Calculated properties

formula; symmetry; measured; theory; result
CsInSb2As2; C2, monoclinic; -; r²SCAN; "density 4.78 g/cm³; energy above competing phases 18 meV/atom; cohesive energy 2.69 eV/atom"
ScTi6C3; R-3m, rhombohedral; -; r²SCAN; "density 4.29 g/cm³; energy above competing phases 33 meV/atom; cohesive energy 6.13 eV/atom; states at Fermi level 0.65 per eV per atom"
InSbO4; I41md; InSbO4 (tetragonal, P42/mnm): density 6.89 g/cm³ (calculated from lattice parameters); r²SCAN; "density 6.78 g/cm³; cohesive energy 4.40 eV/atom"
LiMg4Cu4Ge4; P-43m, cubic; -; r2SCAN+rVV10; "density 5.21 g/cm³; energy above competing phases 49 meV/atom; cohesive energy 3.39 eV/atom; states at Fermi level 0.28 per eV per atom"
LiBa3Nb2O5(BO3)2F; Imm2, orthorhombic; -; r²SCAN; "density 5.05 g/cm³; energy above competing phases 28 meV/atom; cohesive energy 6.32 eV/atom"
ScHf; P4/nmm, tetragonal; -; r2SCAN+D4; "density 7.95 g/cm³; energy above competing phases 87 meV/atom; states at Fermi level 1.04 per eV per atom"
Tl2SiTe3; Pnma, orthorhombic; -; vdW-DF-cx; "density 7.05 g/cm³; energy above competing phases 36 meV/atom"
LaZnSi; P-6m2, hexagonal; -; PBEsol; "density 5.91 g/cm³; energy above competing phases 5 meV/atom; states at Fermi level 0.91 per eV per atom"
TlSn4; R-3m, rhombohedral; -; r²SCAN; "density 6.71 g/cm³; cohesive energy 2.93 eV/atom; states at Fermi level 0.38 per eV per atom"
Zr2Al5Si; P21/m, monoclinic; -; r²SCAN; "density 4.21 g/cm³; energy above competing phases 13 meV/atom; cohesive energy 4.76 eV/atom; states at Fermi level 0.21 per eV per atom"
PbSnO2; P4mm, tetragonal; -; r²SCAN; "density 7.75 g/cm³; cohesive energy 4.26 eV/atom"
LuCuO3; Ama2, orthorhombic; -; r2SCAN+U; "density 8.22 g/cm³; energy above competing phases 51 meV/atom"